Formula	System	Method	Remark	Segregation energy from a substitutional site in bulk Mo (negative if bound) (most stable site) [eV]
Ga at the Σ17 (530)[001] symmetric tilt boundary in bcc Mo	one solute atom per 0.87 nm²	r2SCAN	this method missed its lab check	-0.47